compound; space group; case; functional; remark; result
Co4ZnGa3; No. 166; -; r2SCAN; -; cell volume per atom 11.6 Å3/atom
C14H12N2S4; No. 14; -; HSE06; -; calculated energy gap 4.14 eV
Na3TeO3F3; R3; -; r2SCAN; -; enthalpy of formation -2.10 eV per atom
Sc3Co2RuSn3; P-62m; 119Sn Mössbauer spectrum; r2SCAN; -; "chemical isomer shift of tin relative to SnO2 or CaSnO3 1.63 mm/s; ΔEQ(Sn) -1.32 mm/s; electric field gradient Vzz at Sn 15.9 ×10²¹ V/m²"
K2MgMo2O8·2H2O; No. 2; -; r2SCAN; -; "stiffness coefficient c45 1.8 GPa; stiffness coefficient c46 0.7 GPa; stiffness coefficient c56 3.9 GPa"
RbCl4F; No. 15; -; r²SCAN+rVV10; -; "NN Cl–Cl separation 2.08 angstrom; distance between the nearest chlorine and fluorine atoms 2.21 angstrom; distance between the nearest rubidium and fluorine atoms 2.79 angstrom"
MgAu3In; No. 11; -; r2SCAN; -; density of states at the Fermi level with spin-orbit coupling 0.30 per eV per atom
Hf9In2Ga; No. 123; -; r2SCAN; -; "volume-normalised absorption cross-section of a small spherical particle in water over 400–700 nm 15 μm²/μm³; volume-normalised absorption cross-section of a small spherical particle in water over 700–1350 nm 3.9 μm²/μm³"
Ca2RuF8; C2/m; -; HSE06; -; calculated energy gap 2.90 eV
DyCuPb; No. 186; -; HSE06; 4f levels left out; calculated energy gap 0.00 eV
Cr5Al8; No. 160; -; r2SCAN; -; incompressibility 92 GPa
Ba2Pt6ZnGe; No. 12; -; r2SCAN; -; "ε1 at 633 nm 7.2; imaginary relative permittivity (2nk) at 633 nm 20"
ScHf2Rh; No. 71; -; r2SCAN; -; "distance between the nearest hafnium and rhodium atoms 2.70 angstrom; distance between the nearest scandium and rhodium atoms 2.94 angstrom"
CdV2O4; No. 88; -; r²SCAN+U; -; "average Bader charge of Cd 1.28 e; average Bader charge of V 1.94 e; average Bader charge of O -1.29 e"
TmAu; No. 63; -; r2SCAN; -; "ε1 at 633 nm -9.8; imaginary relative permittivity (2nk) at 633 nm 16"
NaSrMnBr5; No. 15; -; r²SCAN+U+rVV10; -; VB1–VB2 splitting in the spin channel of the VBM 0.00 eV